formula & space group & method & result \\
\hline
Ba₃Mg₇In₂ & No. 10 & r2SCAN & (ρλ)_max (worst transport axis) 41.7 ×10⁻¹⁶ Ω m² \\
Sr2Cu4AgSb3 & P-4m2 & r2SCAN & plasma energy 3.52 eV; RMS Fermi velocity 6.43 ×10⁵ m/s; product of resistivity and mean free path 27.6 ×10⁻¹⁶ Ω m²; plasma frequency along the direction where it is lowest 2.28 eV; maximum plasma frequency 3.99 eV; resistivity × MFP along the best axis 22.3 ×10⁻¹⁶ Ω m² \\
Zr₂ZnGe & No. 11 & r2SCAN & reflectance at 450 nm 42 %; reflectance at 550 nm 43 %; reflectance at 633 nm 45 %; reflectance at 650 nm 45 % \\
BiAlTe₃ & No. 11 & r²SCAN+rVV10 & average Bader volume per Bi atom 28.8 Å^3; average Bader volume per Al atom 8.6 Å^3; average Bader volume per Te atom 48.2 Å^3 \\